Computed values

r2SCAN+rVV10 run on 6-layer stack of BN in Ab Bc Ca Bc Ca Ab stacking, sites labeled bottom to top, uppercase for anions and lowercase for cations (remark: not checked against measurements) finished: interlayer binding energy per interface = 21.71 meV/Å^2
optB88-vdW//rev-vdW-DF2 run on dissociation of adsorbed N2H4 into NH2NH* and H* on Ru(0001) bearing 2.0 trimethylenemethane per nm², 1.02 nm² cell, tmm: trimethylenemethane (remark: not checked against measurements) finished: reaction energy with each species adsorbed separately = -0.84 eV
DD-PBE0 on HSE06 geometries run on o-HfO2 (No. 29), Y–Ta defect pair (Y_Hf–Ta_Hf), charge -1, spin 1/2, about C1 symmetry, nucleus: Ta with 7 O at 1.95 to 2.29 Å, part of the defect and with the most spin (remark: the electron may be partly the host's own) finished: spin density integrated over the atom's Voronoi cell = 0.701 electrons
ωB97X-D3(BJ) run on first-order saddle point on the gas-phase protolysis pathway from Mo(OH)3F3 + H2O to Mo(OH)4F2 + HF, on the singlet potential energy surface finished: length of the breaking Mo–F bond = 2.46 angstrom, order of the breaking molybdenum-fluorine bond from Mayer analysis = 0.33, length of the breaking H–O bond = 1.43 angstrom, order of the breaking hydrogen-oxygen bond from Mayer analysis = 0.22, length of the forming Mo–O bond = 2.06 angstrom, forming-bond Mo-O Mayer BO = 0.73
r²SCAN run on hexagonal TaN (No. 187), interstitial Ar (Ar_i) diffusion, equilibrium configuration Ar replacing N (host N ejected), highest transition state on the [001] path, Ar with 3 N and 6 Ta nearest neighbours finished: ħω of Ar (softer of two modes perpendicular to the path, fixed host) = 63 meV, vibrational quantum of Ar for the higher of two modes orthogonal to the reaction coordinate (rigid host) = 63 meV
r2SCAN+rVV10 run on fluorinated anatase TiO2(101), with 10.3 F per nm², reaction Ti* + F* + HI(g) → TiI* + HF(g) at a top Ti atom (originally bonded to 4 O and 2 F), 1.16 nm² cell (remark: not checked against measurements) finished: reaction energy of the ligand's uptake = 0.20 eV
r2SCAN + Kubo-Greenwood on PBEsol geometries run on cubic Ni3Al (No. 221), chemical (antisite) disorder, S = 0.49 on a scale from 0 (random) to 1 (ordered), ferromagnetic start, no lattice vibrations, directional average (remark: not checked against measurements; spin-orbit coupling, which is left out, would probably raise it; any ferromagnetism of this host is weak, and may not be real; this functional tends to overestimate metals' moments) finished: spin-up residual resistivity (spin parallel to the initial moments) = 88 μΩ·cm, spin-down residual resistivity (spin antiparallel to the initial moments) = 200 μΩ·cm
r²SCAN run on one additional Ni atom in an sp²-bonded amorphous BN network, total cell charge 0, mean over cells of the lowest-energy site (remark: not checked against measurements; the glass is a bond-switching model; the glass settled further in some cells) finished: formation energy in the Ni-rich limit (bulk Ni reference) = 1.05 eV, E_sol vs. isolated Ni atom = -3.54 eV
transition-state theory on r2SCAN+rVV10 run on Ge(100)-2×1 with both atoms of every dimer capped by a single H, reaction Ge-H* + AlMe2(OiPr) → Ge-Me* + AlHMe(OiPr) (ligand's swap with surface hydrogen), 1.28 nm² simulation cell (remark: not checked against measurements) finished: log10 k (s⁻¹) for barrier crossing from the adsorbed state, 100 °C = -3.2, log10 k (s⁻¹) for barrier crossing from the adsorbed state, 200 °C = -0.1, log10 k (s⁻¹) for barrier crossing from the adsorbed state, 300 °C = 2.0, log10 k (s⁻¹) for barrier crossing from the adsorbed state, 400 °C = 3.5
r2SCAN+rVV10 with HSE06 band edges run on cristobalite-like GeSe2 (I-42d), Rh on Ge's site, in the growth that favours it most, with chemical potentials relative to the elements of -1.18 eV for Rh and -0.49 eV for Ge (remark: not checked against measurements) finished: E_form (EF at midgap) = 2.12 eV
r2SCAN on HSE06 geometries run on 4H-SiC, Si–Mg defect pair (Si_C–Mg_Si), 4H polytype, charge +1, spin 1/2, on the hexagonal site of Si and the quasi-cubic site of C, about Cs symmetry, nucleus: Si with 4 C at 1.88 to 1.89 Å, 5.0 Å from the atom with the most spin, mean of 2 alike (remark: this charge is never the stable one; the isotropic part lacks core polarization) finished: isotropic part of the ²⁹Si hyperfine tensor = -16.0 MHz, b(²⁹Si) (A∥ = a + 2b) = -2.51 MHz
r2SCAN with semicore states run on amorphous In-Zn oxide (In:Zn = 5:1), In atom (bonded to 6 O at 2.10 to 2.25 Å), defect-free, quenched sample 4 (remark: such values missed their lab check, which had only other elements; a learned potential made the glass) finished: ¹¹⁵In C_Q = -163 MHz
rev-vdW-DF2 on r2SCAN+rVV10 geometries run on a-Si:H supercell of composition H12Si108 (hydrogen atomic fraction 10%), reaction Si-H + HBr → Si-Br + H2 of one molecule with one Si-H bond, at a single 1.49 Å bond chosen to give a low transition state, with the attacked Si bonded to H at 1.49, Si at 2.32, Si at 2.32 and Si at 2.35 Å and the departing H bonded to 1 Si (remark: the same calculation in r2SCAN+rVV10 missed its lab check on reaction energies; a learned potential made the glass; some cells of the glass have a lower form) finished: ΔEr (free gas + empty glass → reacted glass + free gaseous byproduct, < 0 if favorable) = -0.54 eV
HSE run on Ga3AlP4 (P-43m), vanadium (V, which isn't a vacancy) on Ga's site, an ordered alloy (remark: this method missed its lab check on levels) finished: emission linewidth at 300 K for hole capture by the -1 charge state = 0.25 eV
r2SCAN+rVV10 run on non-crystalline GeS2, one CH4 molecule, lowest-energy interstitial site of one cell, centre 3.81 Å from the nearest pristine host atom, shortest contact with the host H···S 3.12 Å, static configuration (remark: a learned potential made the glass) finished: harmonic wavenumber ν̃ of the highest-frequency guest mode in a rigid glass matrix = 3120 cm⁻¹, harmonic vibrational frequency of the guest's 2nd highest mode with the glass atoms frozen = 3120 cm⁻¹, 3rd highest harmonic vibrational wavenumber of the guest in the rigid glass = 3110 cm⁻¹, 4th largest harmonic wavenumber of the guest species with the host immobilized = 2990 cm⁻¹, 5th largest harmonic wavenumber of the guest species with the host immobilized = 1540 cm⁻¹, 6th largest harmonic wavenumber of the guest species with the host immobilized = 1540 cm⁻¹
HSE06 ΔSCF on r2SCAN geometries run on amorphous In-Ga-Zn oxide (In:Ga:Zn = 10:1:1), In atom (neighbours O at 2.07, 2.09, 2.13, 2.16 and 2.17 Å; nearest metal Zn at 3.21 Å; 2.67 Å from the defect) at interstitial H (charge +1; as a hydroxyl; nearest metals In at 2.7 Å, In at 2.7 Å, In at 2.9 Å, Zn at 3.1 Å and In at 3.1 Å) (remark: not checked against measurements; a learned potential made the glass; without the cell's charged background, about 0.2 eV higher per unit of positive charge) finished: XPS chemical shift ΔEb of the In 3d level relative to its mean in the defect-free film = 0.09 eV
r²SCAN run on non-crystalline Ga-Zn oxide of metal composition Ga:Zn = 1:5, Zn atom (neighbours O at 1.91, 1.92 and 1.98 Å; nearest metal Zn at 2.60 Å; 1.93 Å from the defect) at an O vacancy holding one H (charge 0; as H on metal; the missing O was bonded to 4 Zn; nearest metals Zn at 1.9 Å, Zn at 1.9 Å, Zn at 2.2 Å, Zn at 2.7 Å and Zn at 2.9 Å) (remark: a learned potential made the glass; it may ionize in a larger cell; this form is never the stable one in HSE06) finished: integrated s spin density within the atom's PAW sphere = 0.048 electrons, p spin population ρp inside the atom's PAW sphere = 0.045 electrons, d component of the site-projected spin magnetisation (PAW sphere) = 0.013 electrons
binary-encounter-Bethe (BEB) theory on G0W0 levels//ωB97X-D3(BJ) run on gaseous Pt(CO)3(SMe2), name: tricarbonyl(dimethyl sulfide)platinum (remark: not checked against measurements) finished: k_ion (Maxwellian electrons, kBT = 2 eV) = 1.1e-15 m³/s, k_ion (Maxwellian electrons, kBT = 3 eV) = 7e-15 m³/s, k_ion (Maxwellian electrons, kBT = 5 eV) = 3.9e-14 m³/s, k_ion (Maxwellian electrons, kBT = 10 eV) = 1.9e-13 m³/s
RPBE//rev-vdW-DF2 run on Ni(iPr-dad)2 adsorbed on Al/Ni-terminated NiAl(110) precovered with 21.9 Ni per nm², 1.64 nm² cell, iPr-dad: 1,4-diisopropyl-1,4-diazabutadiene (remark: the same calculation in rev-vdW-DF2 missed its lab check on clean surfaces; it binds differently on the clean surface) finished: ΔE_ads relative to the clean surface (positive = weaker adsorption) = 0.33 eV
LAK on r2SCAN geometries run on non-crystalline In-Ga oxide of metal composition In:Ga = 1:2, In atom (neighbours O at 2.05, 2.09, 2.11 and 2.11 Å; nearest metal Ga at 3.18 Å; 4.82 Å from the defect) at an O vacancy holding one H (charge 0; as H on metal; the missing O was bonded to 1 In and 2 Ga; nearest metals Ga at 1.8 Å, In at 2.2 Å, Ga at 2.3 Å, Ga at 3.3 Å and Ga at 3.7 Å) (remark: a learned potential made the glass; this form is never the stable one in HSE06) finished: integrated s spin density within the atom's PAW sphere = 0.001 electrons, p spin population ρp inside the atom's PAW sphere = 0.005 electrons, d component of the site-projected spin magnetisation (PAW sphere) = 0.007 electrons
r2SCAN molecular dynamics run on initially clean Cu(111) with 6.1 O atoms added per nm², recoil ejection of CuO from the surface, recoil of 7.654 eV along the outward normal given to the entire CuO group with the ligands it shares with neighbours, 9 Cu–Cu and 2 O–Cu surface bonds, Cu 1.13 Å beneath the top atom, cell area 0.66 nm², 0 K, one trajectory finished: E_kin,⊥(CuO) at t = 125.3 fs = 0.95 eV, E_kin,⊥(CuO) at t = 165.8 fs = 0.38 eV
r2SCAN + harmonic transition-state theory run on excess carbon atom in a-TaC, averaged over structural models, excluding tunneling (remark: not checked against measurements; the glass itself settled at a site, which makes this unsure; a cell of the glass isn't fully settled; the settled glass's own saddles weren't calculated, which makes the barrier unsure; a most stable site has a host atom moved to another place, and a lower one may have been missed; the chain of hops may not join up in DFT; exchange with the host's own atoms wasn't searched, and may be easier; for H in metallic glasses such barriers are mostly above the measured ones; a learned potential made the glass; may be off by several orders of magnitude) finished: log₁₀(D/m² s⁻¹) at 25 °C = -61.7, log₁₀(D/m² s⁻¹) at 100 °C = -50.7, log₁₀(D/m² s⁻¹) at 400 °C = -31.1
optB88-vdW//rev-vdW-DF2 run on SiH3N(CH3)2 adsorbed on silicon-terminated RhSi(011) with the MnP structure (lattice axes b < a < c) and a precoverage of 12.6 Si per nm², periodic surface cell of 1.58 square nanometres (remark: the same calculation in rev-vdW-DF2 missed its lab check on clean surfaces; an adsorbed state may be short-lived; it may split as it lands; the search may have missed a lower arrangement of the layer; it binds differently on the clean surface) finished: ΔE_ads relative to the clean surface (positive = weaker adsorption) = 0.83 eV
harmonic transition-state theory on optB88-vdW//rev-vdW-DF2 run on the reaction Ni(dmap)2* → Ni(CH3N(CH3)CHCH(CH3)O)(dmap)* + H* on Ni/Si-terminated NiSi(111) precovered with 7.8 Ni per nm², 1.54 nm² cell, dmap: 1-dimethylamino-2-propoxide (remark: the same calculation in rev-vdW-DF2 missed its lab check on clean surfaces' barriers; may be too fast, as any rise to the separated fragments isn't counted) finished: log10(kf/s⁻¹) at 200 °C = -3.7, log10(kf/s⁻¹) at 300 °C = -0.8, log10(kf/s⁻¹) at 400 °C = 1.2, log₁₀ of the surface reaction probability per collision from the gas phase at 300 °C = 0.0